Simulation summary

Crystal  Space group  System  Functional  Remark  Surface energy σ [J/m²]  measured
YTiNbIr2  I-4m2  (100) surface, 4.3 Å film  DFT (r2SCAN)  -  1.92  -
(110)-oriented Al<sub>3</sub>AgCo<sub>2</sub> surface  P4/mmm  6.0 Å film  DFT (r2SCAN)  doubtful: it includes the strain energy of another functional's geometry  1.92  -
Cd2ZnS2Te  P3m1  (11-20) surface, 10.4 Å film  DFT (r2SCAN)  -  0.18  -
(110)-oriented CuNb<sub>2</sub>Ti surface  P4mm  6.9 Å film  BEEF-vdW  doubtful: it includes the strain energy of another functional's geometry  2.04  -
(001)-oriented Sn<sub>6</sub>Ni<sub>4</sub>Ca surface  I-42m  4.7 Å film  hybrid DFT (HSE06)  doubtful: it includes the strain energy of another functional's geometry  0.86  -
(010)-oriented ordered Mg<sub>0.5</sub>Hg<sub>0.5</sub>Se surface  Cm  4.3 Å film  hybrid DFT (HSE06)  -  0.25  -
(10-10)-oriented HfMnSb<sub>2</sub> surface  P-3m1  10.3 Å film  DFT (r2SCAN)  doubtful: it includes the strain energy of another functional's geometry  0.89  -
(11-20)-oriented IrLiCs<sub>2</sub>Br<sub>6</sub> surface  P-3m1  14.9 Å film  DFT-LDA  doubtful: it includes the strain energy of another functional's geometry  0.18  -
(010)-oriented NaHClBr surface  Cm  8.8 Å film  DFT (PBEsol)  -  0.12  -
OsSbTe  P21/c  (001) surface, 9.2 Å film  r²SCAN+SOC  doubtful: it includes the strain energy of another functional's geometry  1.08  -
(10-10)-oriented Al<sub>3</sub>Ru<sub>6</sub>TaTi<sub>2</sub> surface  P-3m1  7.4 Å film  DFT (PBEsol)  -  2.98  -
Cd2OSe  Pnma  (100) surface, 9.0 Å film  r²SCAN+D4  doubtful: it includes the strain energy of another functional's geometry  0.58  -
(001)-oriented WSc surface  P4/nmm  22.5 Å film  r²SCAN+SOC  -  0.80  -
ceria (CeO<sub>2</sub>)  -  (111) facet, 15.6 Å film  DFT (r2SCAN)  -  0.86  CeO2 (Fm-3m): mean surface energy 0.86 J/m² (surface enthalpy, hydrated surface, averaged over facets, calorimetry on nanoparticles)
(110)-oriented RuTi<sub>3</sub> surface  P4/mmm  6.4 Å film  WC  doubtful: it includes the strain energy of another functional's geometry  2.27  -
(100)-oriented Ag<sub>3</sub>W<sub>5</sub> surface  Immm  8.3 Å film  EAM (force field)  -  2.16  -
(001)-oriented Au<sub>2</sub>VNb<sub>2</sub> surface  I4/mmm  22.8 Å film  DFT (r2SCAN)  -  1.55  -
TiIrO4  I41md  (110) surface, 4.6 Å film  DFT-LDA  doubtful: it includes the strain energy of another functional's geometry  1.82  -
KLi2F3  I4/mmm  (100) surface, 9.4 Å film  N12-SX  doubtful: it includes the strain energy of another functional's geometry  0.46  -
(100)-oriented Cu<sub>2</sub>AuMg surface  I4/mmm  3.9 Å film  hybrid DFT (HSE06)  doubtful: it includes the strain energy of another functional's geometry  1.18  -
MgSc2Ni  P4/mmm  (110) surface, 6.8 Å film  hybrid DFT (HSE06)  doubtful: it includes the strain energy of another functional's geometry  1.20  -
(101)-oriented CoFe<sub>2</sub>B<sub>2</sub> surface  P4/mbm  7.6 Å film  DFT (r2SCAN)  doubtful  3.01  -
(100)-oriented CaO<sub>2</sub> surface  Pna2<sub>1</sub>  3.5 Å film  hybrid DFT (HSE06)  -  0.89  -
(110)-oriented Al<sub>2</sub>Zn<sub>2</sub>Ca surface  P4/nmm  8.3 Å film  hybrid DFT (HSE06)  doubtful: it includes the strain energy of another functional's geometry  1.06  -